[transition-state theory on optB88-vdW//r²SCAN+rVV10] amorphous Al2O3 surface with an OH density of 7.2 nm⁻², bis(dimethylamino)dimethylsilane adsorbed, 1.11 nm² cell, gas at 10 Pa (remark: not checked against measurements; one patch of a glass that a learned potential made; the slab has a lower form): log10 of the equilibrium fractional coverage by the intact molecule, ignoring reactions (250 °C) = -3.1
[PBE0-D3(BJ)//ωB97X-D3(BJ)] WO⁻ formation by electron attachment to gas-phase WOS with loss of a neutral sulfur atom (remark: not checked against measurements; a ground state's spin is unsure): thermochemical threshold energy at 0 K = 3.89 eV
[r2SCAN] amorphous InGaZnO_x (In/Ga/Zn molar ratio 1/3/6), Zn atom (bonded to 4 O; to 3 O without the defect; 3.98 Å from the defect) at an O vacancy (charge 0; the missing O was bonded to 1 Ga and 3 Zn; nearest metals Zn at 1.4 Å, Zn at 1.6 Å, Zn at 2.0 Å, Ga at 2.5 Å and Zn at 2.9 Å) (remark: not checked against measurements; a learned potential made the glass; with the core hole its sign may differ): initial-state Zn 1s binding-energy shift (relative to its element's mean in the defect-free film) = -0.08 eV, initial-state Zn 1s binding-energy shift (relative to the same atom without the defect) = -0.36 eV
[r²SCAN ΔSCF on HSE06 geometries] SiO2/4H-SiC (polar faces), Si atom (bonded to 3 O at 1.62 to 1.65 Å; 1.4 Å from the defect's centre; 4.6 Å into the amorphous SiO2 from the interface at the C face (000-1) of 4H-SiC) at an O vacancy (charge 0; 3.8 Å into the amorphous SiO2 from the interface at the C face (000-1) of 4H-SiC) in a stack (remark: atoms' shifts narrowly missed their lab check; one small model of the interface; the frozen core made Si's shifts 12% too large in test molecules): core-level Si 2p binding-energy shift (relative to the same atom without the defect) = -0.80 eV
[r²SCAN ΔSCF on r²SCAN+rVV10 geometries] hydroxyl-covered wurtzite-type ZnO(0001) bearing 5.6 bridge-bonded OH groups per square nanometer, B atom (in BCl; bonded to Cl, and to 2 O of the surface) of reacted BCl3 (split into BCl (on O) and 2 × Cl (on Zn)), coverage 0.92 per nm² (remark: not checked against measurements; the slab has an unscreened polarization field; other products may be lower): core-level B 1s binding-energy shift (relative to B bonded to 3 Cl in gaseous BCl3) = -4.17 eV, initial-state part of the B 1s shift (relative to B bonded to 3 Cl in gaseous BCl3) = -3.51 eV, final-state (screening) part of the B 1s shift (relative to B bonded to 3 Cl in gaseous BCl3) = -0.66 eV
[transition-state theory on r²SCAN+rVV10] amorphous TiO2 surface with an OH density of 4.1 nm⁻², aniline adsorbed, 1.46 nm² cell (remark: not checked against measurements; one patch of a glass that a learned potential made): Arrhenius activation energy of molecular desorption (250 °C) = 1.17 eV, log10 of the prefactor of molecular desorption in s⁻¹ (250 °C) = 17.9, log10 of the rate constant of molecular desorption in s⁻¹ (150 °C) = 3.9, log10 of the rate constant of molecular desorption in s⁻¹ (250 °C) = 6.6, log10 of the rate constant of molecular desorption in s⁻¹ (350 °C) = 8.4, log10 of the rate constant of molecular desorption in s⁻¹ (450 °C) = 9.7
[transition-state theory on HSE06-D3(BJ)//r²SCAN+rVV10] amorphous HfO2 surface with an OH density of 6.7 nm⁻², HfCl4 adsorbed on a full inhibitor layer of iodoethane (bound by EtI → C2H5* + I*; 1.7 per nm²), less one molecule per cell,, 1.19 nm² cell (remark: not checked against measurements; one patch of a glass that a learned potential made; with estimated vibrations): Arrhenius activation energy of molecular desorption (250 °C) = 2.72 eV, log10 of the rate constant of molecular desorption in s⁻¹ (150 °C) = -14.3, log10 of the rate constant of molecular desorption in s⁻¹ (250 °C) = -8.0, log10 of the rate constant of molecular desorption in s⁻¹ (350 °C) = -3.9
[DD-PBE0 on HSE06 geometries] AlN (aluminum nitride), vacancy-O pair (VAl–ON), charge -1, spin 1/2, about C1 symmetry, nucleus: N with 3 Al at 1.86 to 1.88 Å, with the most spin: isotropic ¹⁴N hyperfine coupling a = 28.8 MHz, axial ¹⁴N hyperfine coupling b (A∥ = a + 2b) = 36.5 MHz, quadrupole coupling eQVzz/h of ¹⁴N = 5.36 MHz, net spin on the atom (in its Voronoi cell) = 0.805 electrons
[rev-vdW-DF2] CHNH(ads) → HCN(ads) + H(ads) on the W(110) surface: N-H distance in the transition state (breaking bond) = 1.34 Å, magnitude of the transition state's imaginary frequency (rigid slab) = 1311 cm-1, net Bader charge on the adsorbate in the transition state = -1.32 e, zero-point correction to the forward barrier = -0.18 eV
[a collision-limit estimate on r²SCAN-D4//PBE0-D3(BJ)] the gas-phase reaction PHMe2 → PMe2 + H (remark: not checked against measurements): log10 of an upper bound on the high-pressure rate constant in s⁻¹ (200 °C) = -18.6, log10 of an upper bound on the high-pressure rate constant in s⁻¹ (300 °C) = -12.4, log10 of an upper bound on the high-pressure rate constant in s⁻¹ (400 °C) = -8.1
[scalar-relativistic r²SCAN] isolated neutral Be–Tl diatomic system, lowest electronic state found, spin-unrestricted: net number of unpaired spins (1 Å apart) = 3, net number of unpaired spins (1.1 Å apart) = 3, net number of unpaired spins (1.2 Å apart) = 3, net number of unpaired spins (1.3 Å apart) = 3, net number of unpaired spins (1.4 Å apart) = 3, net number of unpaired spins (1.5 Å apart) = 3
[r²SCAN-D4//ωB97X-D3(BJ)] gaseous PdBr, name: palladium monobromide (remark: not checked against measurements; includes a large, rough spin-orbit shift): vertical ionization energy = 9.14 eV, adiabatic ionization energy = 9.13 eV
[r²SCAN on r²SCAN+rVV10 geometries] amorphous SiO2 of low density, one Ne atom, at one cell's bottleneck, centred 2.93 Å from the nearest atom of the undisturbed glass, closest contact Ne to O 2.95 Å (remark: not checked against measurements; the glass is a bond-switching model; a lower path may be missing; the top is approximate, as no saddle converged): barrier to permeation (highest point of the easiest path through the glass, relative to the free gas) = -0.02 eV, barrier to diffusion (highest point of the easiest path through the glass, relative to the lowest site) = 0.02 eV
[r²SCAN+rVV10 on rev-vdW-DF2 geometries] unfunctionalized TiN(100), ordered monolayer of the carboxylic acid C9H18O2 (R-COOH → RCOO* + ½ H2, R = octyl), 3.74 molecules per nm², 1 per cell (remark: not checked against measurements): reaction energy per molecule (from the uncoated surface and the gas, negative if favourable) = -3.14 eV, work function of the uncoated surface = 2.79 eV
[r²SCAN+rVV10] pristine copper (111) substrate, Br atom (bonded to 3 Cu of the surface) of adsorbed atomic Br, coverage 1.14 per nm²: shortest bond length Br-Cu (to the surface) = 2.49 Å, longest bond length Br-Cu (to the surface) = 2.50 Å, height above the adsorbate-free surface's top heavy atom = 2.0 Å
[HSE06 on r²SCAN geometries] amorphous form of InGaZnO4, O atom (bonded to 2 Ga and 1 Zn; 2.49 Å from the defect) at an O vacancy (charge 0; the missing O was bonded to 2 Ga and 2 Zn; nearest metals Ga at 1.4 Å, Zn at 1.6 Å, Zn at 2.3 Å, Ga at 2.4 Å and Zn at 3.5 Å) (remark: such values missed their lab check; a learned potential made the glass): quadrupole coupling C_Q of ¹⁷O = 4.68 MHz
[LAK on r²SCAN geometries] amorphous In-Ga-Zn oxide (In:Ga:Zn = 5:1:6), O atom (bonded to 1 In and 3 Zn at 1.92 to 2.17 Å), defect-free, quenched sample 3 (remark: such values missed their lab check; a learned potential made the glass; the sign means little, as η is near 1): quadrupole coupling C_Q of ¹⁷O = 2.48 MHz
[ωB97X-D3(BJ)] transition state of the gas-phase oxidative addition Ru(C2H5)Cp(CO) + CH4 → RuH(C2H5)(CH3)Cp(CO), singlet path, step 1 of 2: magnitude of the imaginary frequency = 82 cm-1, total Hirshfeld charge on the first reactant's atoms = 0.00 e
[harmonic transition-state theory on optB88-vdW//rev-vdW-DF2] Rh(cyclo-CH2CH2CHCHCH2CHCHCH)* → Rh* + cyclo-CH2CH2CHCHCH2CHCHCH* on Rh(111) (remark: the same calculation in rev-vdW-DF2 missed its lab check on barriers; a much lower path may exist; DFT didn't follow the whole path): log10 of the forward rate constant in s⁻¹ (200 °C) = 0.6, log10 of the forward rate constant in s⁻¹ (300 °C) = 2.6, log10 of the forward rate constant in s⁻¹ (400 °C) = 4.0, log10 of the backward rate constant in s⁻¹ (300 °C, per site at unit coverages) = 5.3
[r²SCAN + T-matrix and Boltzmann transport] rutile tin dioxide (P4_2/mnm), Sn-site Ta (TaSn), charge +1, no free-carrier scattering, 1e20 defects/cm³ (remark: this method missed its lab check on dopants that give free carriers; the defect's scattering is probably a little low): mean phonon-defect scattering rate from the force-constant change alone (1.5 THz) = 0.27 ns⁻¹, mean phonon-defect scattering rate from the force-constant change alone (2 THz) = 1.2 ns⁻¹, mean phonon-defect scattering rate from the force-constant change alone (3 THz) = 45 ns⁻¹, mean phonon-defect scattering rate from the force-constant change alone (4 THz) = 28 ns⁻¹, mean phonon-defect scattering rate from the force-constant change alone (6 THz) = 19 ns⁻¹, mean phonon-defect scattering rate from the force-constant change alone (8 THz) = 67 ns⁻¹
[r2SCAN] chlorine incorporated in place of oxygen in an amorphous In-Ga-O network (In-to-Ga ratio of 1 to 2), charge +1, as a chloride ion, with Cl bonded to Ga at 2.20 Å, In at 2.81 Å (remark: a learned potential made the glass): highest harmonic wavenumber of the defect's atoms, with the host held = 320 cm-1, Bader charge of that Cl = -0.62 e
[harmonic transition-state theory on RPBE//rev-vdW-DF2] SiCl3F* → SiCl2F* + Cl* on the Si-terminated Mo3Si(110) surface (remark: DFT didn't follow the whole path): log10 of the backward rate constant in s⁻¹ (300 °C, per site at unit coverages) = 1.0, log10 of the reaction probability per collision from the gas (300 °C) = -11.9
[ωB97X-D3(BJ)] reactant-side complex in the gas-phase protolytic ligand exchange MoF6 + (CH3)3CNH2 → Mo((CH3)3CNH)F5 + HF, singlet: H-F distance (bond that the reaction forms) = 2.23 Å, H-F Mayer bond order (bond that the reaction forms) = 0.00
[ωB97M-V/SMD//B3LYP-D4] aqueous cleavage of the Si-O bond of Si(OH)3-OH by HF2⁻ with NH4⁺, 3 further explicit waters, etchant at 1 mol/L, its parts already together, associative path (remark: this method missed its lab check): electronic energy of the product complex relative to the separated reactants = -68.2 kJ/mol